Al6 Nb1 Ru2 (space group No. 69) | mBEEF | density of states within about 0.2 eV of the Fermi level 0.463 states/eV per atom | spin polarisation near the Fermi level -3.67 % | largest spin moment on one atom 0.982 μB